First-principles data

[LAK on r2SCAN geometries] In-Ga-Zn oxide (amorphous, 2:3:1 metal atomic ratio), O atom (bonded to 2 In, 1 Ga and 1 Zn at 1.93 to 2.40 Å), melt-quench model no. 7, without defects (remark: such values missed their lab check; a learned potential made the glass): oxygen-17 quadrupolar coupling C_Q = -2.21 MHz
[r2SCAN on r2SCAN+rVV10 geometries] amorphous SiO2 with 4.1 OH per nm², Zr atom (in C2H6NZr; bonded to N, and to 4 O of the surface) of the adsorbed product of the step O-H* + (O)2Zr(NMe2)2* → (O)3Zr(NMe2)* + HNMe2 (earlier: Zr(NMe2)4 binds at O-H and loses NMe2 as HNMe2, then the grafted group loses NMe2 as HNMe2 to another O-H), coverage 0.69 per nm² (remark: one small patch, and a learned potential made the glass; the surface is metastable, as it has a lower form; the product may have lower forms): net Bader charge of the zirconium atom in the ground state = 2.56 e, Bader charge on core-ionised Zr, counting the hole's positive charge = 2.57 e, adsorbate's uptake of Bader electrons in response to core ionisation (overstates the charge transfer) = 0.57
[r2SCAN with HSE06 band edges] rhombohedral LaAlO3 in R-3c, zinc at an interstitial site (Zn_i) (remark: a lower state may be missing): highest stable defect charge state = 2 e, q_min (lowest stable charge state) = -1 e
[PW6B95-D3(BJ)//ωB97X-D3(BJ)] SiCl(CH3)3 + CH3 → Si(CH3)3 + CH3Cl (abstraction, gas phase) (remark: the same calculation in ωB97M-V missed its lab check on activation energies): 298 K activation enthalpy for the doublet channel measured from the separated-reactant asymptote = 147.1 kJ mol⁻¹
[rev-vdW-DF2] NH3* + O* -> NH2* + OH* on Al/Ru-terminated RuAl (110) (remark: this method missed its lab check; the barrier may be too low, as DFT didn't follow the whole path): activation barrier with respect to the separately adsorbed reactants = 1.14 eV
[r2SCAN-D4/SMD//B3LYP-D4] acid hydrolysis of the Sc–O bond in the Sc2O3 cluster model Sc(OH)F(H2O)-OSc(OH)2(H2O) by aqueous H3O⁺, hydrolytic pathway, 1 M etchant, 3 added explicit waters (remark: this method missed its lab check; the metal has fewer neighbors than in many solids, so may react far more easily than its film; the metal may hold too few waters; ωB97M-V's barriers on metals are below measured ones; forms with a further bridge, which can be much lower, were left out): ΔG‡(25 °C, largest rise from reactants or any earlier minimum) = 40.1 kJ mol⁻¹, log10 of the Eyring rate constant per bond (s⁻¹) at 25 °C and 1 M etchant = 5.8
[r2SCAN on HSE06 geometries] zincblende BN, carbon–carbon defect pair (C_N–C_B), charge +1, spin 1/2, about Cs symmetry, nucleus: B with 3 N at 1.53 to 1.54 Å and 1 C at 1.72 Å, 1.72 Å from the atom with the most spin: nuclear quadrupole coupling constant of ¹¹B = 0.57 MHz, N↑ − N↓ in the atom's Voronoi cell = 0.070 electrons
[HISS] interstitial O in amorphous In-Ga-Zn oxide (In:Ga:Zn = 1:1:2), at a site where it rests at charge 0 as a peroxide ion, with O bonded to Ga at 1.93 Å, Zn at 2.04 Å, and O bonded to Ga at 1.89 Å, Zn at 1.97 Å (remark: a learned potential made the glass; not checked against measurements, and a related check on crystals missed; a single hole may be bound too weakly; one site in one model): transition level ε(-2/-1) measured down from the CBM = 2.27 eV, transition level ε(-2/-1) measured from the VBM = 1.07 eV
[rev-vdW-DF2] aminated monoclinic HfO2(001), with 3.8 bridging NH2 and 3.8 bridging OH per nm², band of the symmetric C-H stretch of CH3 bonded to Si (3 modes per cell) at the reacting site after the step N-H* + SiMe3(NMe2) → N-SiMe3* + HNMe2, 1.1 nm² cell (remark: not checked against measurements; the product may have lower forms): absolute IR intensity A per cell (E-field perpendicular to the surface) = 2.0 km/mol
[HSE] hafnon (HfSiO4), hydrogen–yttrium defect pair (H_i–Y_Hf), charge +1, spin 1/2, about C1 symmetry, nucleus: O with 1 Si at 1.60 Å and 2 Hf at 2.12 to 2.26 Å, 2.63 Å from the atom with the most spin (remark: the sign means little, as η is near 1): oxygen-17 quadrupole coupling constant (QCC) = -2.44 MHz, quadrupole asymmetry parameter = 0.90
[transition-state theory on rev-vdW-DF2 with r2SCAN+rVV10's prefactor] isolated Cu adatom on graphene under 1.5% biaxial tensile strain (remark: the same calculation in r2SCAN+rVV10 missed its lab check on barriers; only a scale, as the barrier is under 3 kT): hop frequency per pathway in the easiest direction at 25 °C = 9e+11 s⁻¹, hop frequency per pathway in the easiest direction at 100 °C = 9.4e+11 s⁻¹, hop frequency per pathway in the easiest direction at 250 °C = 9.8e+11 s⁻¹, hop frequency per pathway in the easiest direction at 400 °C = 1e+12 s⁻¹
[r2SCAN on HSE06 geometries] zincblende Si0.5Ge0.5 in F-43m, manganese incorporated on the silicon sublattice (Mn_Si), an ordered alloy, charge -2, spin 5/2, about Td symmetry, nucleus: Mn with 4 Ge at 2.46 Å, part of the defect and with the most spin (remark: transition-metal guests' couplings missed their lab check; a mean over unlike nuclei or directions; the orbital term is left out, and may be large): ⁵⁵Mn isotropic hyperfine coupling constant = 0.28 MHz, dipolar part T of the ⁵⁵Mn hyperfine interaction (A∥ = a_iso + 2T) = 0.00 MHz
[G0W0@ωB97X-D3(BJ)//ωB97X-D3(BJ)] gaseous Mg(NH2)(NEtMe), name: amido(ethylmethylamido)magnesium (remark: not checked against measurements): E_B of occupied level 14 (numbered from the HOMO, degenerate levels grouped) = 24.0 eV, E_B of occupied level 15 (numbered from the HOMO, degenerate levels grouped) = 24.9 eV, E_B of occupied level 16 (numbered from the HOMO, degenerate levels grouped) = 26.7 eV
[r2SCAN on r2SCAN+rVV10 geometries] non-crystalline GeSe, one He atom, min.-energy site, 1 cell, d(center–nearest atom) = 3.37 Å in pristine glass, min. contact d(He···Se) = 3.42 Å (remark: not checked against measurements; a learned potential made the glass): insertion energy (from the gas phase, negative when bound) = 0.02 eV
[r²SCAN] wurtzite ZnO in P6_3mc, nitrogen–fluorine defect pair (N_O–F_O), charge +1, Cs symmetry, local vibrational mode: the only one: mode kinetic energy fraction on the defect N = 0.87, fractional contribution to the mode kinetic energy from a Zn neighbour 1.90 Å away from the N of the defect = 0.05, fractional contribution to the mode kinetic energy from a Zn neighbour 1.92 Å away from the N of the defect = 0.03, angle of the mode eigenvector to the crystallographic c axis at the defect's nitrogen atom = 38 degrees
[rev-vdW-DF2] the reaction Sc(Me-amd)Cp2* → Sc(cyclo[CCHCHCHCH])(Me-amd)(Cp)* + H* on Al/Sc-terminated Al3Sc(111) precovered with 2.0 (Cp) per nm², 2.03 nm² cell, Me-amd: N,N'-dimethylacetamidinate: stretched C-H bond length in the TS geometry (bond breaking) = 1.75 Å, magnitude of the imaginary frequency at the transition state in the rigid-slab approximation = 694 cm-1, net adsorbate charge at the transition state from Bader analysis = -1.07 e, ZPE correction to E_a,fwd = -0.20 eV
[r2SCAN+rVV10] BiSbTe3 in P2/m, manganese incorporated on the bismuth sublattice (Mn_Bi), chemically ordered alloy: number of unpaired electrons per defect of charge -1 = 5, local magnetic moment on the Mn atom in charge state -1, within its PAW sphere = 4.37 μ_B
[HISS] an O vacancy with added 2 H near the interface of amorphous Al2O3 on β-Ga2O3(-201), 3.1 Å into the amorphous Al2O3 from interface 1 (remark: one site in one model; the passivant doesn't stay bonded at the defect; its depth differs with its charge; the same calculation in HSE06 missed its lab check): ε(+4/+2) above the β-Ga2O3 valence band maximum = 3.77 eV
[optB88-vdW//rev-vdW-DF2] reaction HCOOH* → CHOH* + O* on Ru(0001) precovered with 0.6 p-cymene per nm², 1.59 nm² cell, cymene: p-cymene (remark: the same calculation in rev-vdW-DF2 missed its lab check on clean surfaces' barriers): intrinsic activation energy of the surface step, from the adsorbed reactant = 0.55 eV
[DD-PBE0 on HSE06 geometries] zinc-blende InP in F-43m, Ga on P's site, charge -1, spin 1/2, about C1 symmetry, nucleus: In with 1 Ga at 2.53 Å and 3 P at 2.57 to 2.61 Å, 2.53 Å from the atom with the most spin (remark: the isotropic part lacks core polarization): ¹¹⁵In isotropic hyperfine constant = 60.6 MHz, ¹¹⁵In anisotropic HF coupling A_aniso (A∥ = A_iso + 2A_aniso) = 12.9 MHz
[RPBE at r2SCAN's lattice] hexagonal GaN, scandium–sulfur defect pair (Sc_Ga–S_N), trigonal C_3v center, charge q = +1: mean separation of the defect's sulfur atom from 3 neighbouring gallium atoms = 2.249 Å
[r²SCAN] RuO2 in P42/mnm, rutile-type structure, in tension along [001], other stresses relaxed: elastic strain energy per atom under a tensile strain of 1% = 1.4 meV/atom, elastic strain energy per atom under a tensile strain of 2.5% = 8.9 meV/atom, elastic strain energy per atom under a tensile strain of 5% = 35.1 meV/atom, elastic strain energy per atom under a tensile strain of 7.5% = 77.1 meV/atom, elastic strain energy per atom under a tensile strain of 10% = 132.9 meV/atom, elastic strain energy per atom under a tensile strain of 12.5% = 200.1 meV/atom
[RPBE//rev-vdW-DF2] NH3* dissociation to NH2* and H* on the Mo(110) surface with 2.3 preadsorbed EtCp ligands per nm², 1.75 nm² surface supercell (remark: the reactant is unbound in this method, so this means little): intrinsic activation energy of the surface step, from the adsorbed reactant = 0.61 eV
[rev-vdW-DF2] bare monoclinic ZrO2(-111), band of the rock of CH3 bonded to N (mixed with the antisymmetric N-C stretch of CH3 bonded to N; the 3rd highest in wavenumber of 3 such; one mode per cell) at the reacting site after the step SiMe3(NMe2) → SiMe3* + NMe2*, 1.3 nm² cell (remark: such values missed their lab check in r2SCAN+rVV10; the product may have lower forms): harmonic frequency = 1014 cm-1